Calculations on GaOI (space group No. 29) with HSE06 with spin-orbit coupling yield a calculated VBM–CBM gap of 1.5 eV. With HSE06, we obtain for NdOBr (space group No. 129) (remark: 4f levels left out) a calculated VBM–CBM gap of 5.7 eV. With r2SCAN, we obtain for danburite (CaSi2B2O8) a calculated VBM–CBM gap of 6.5 eV. Calculations on MoTa2S6 (space group No. 156) with rev-vdW-DF2 yield a calculated VBM–CBM gap of 0.0 eV.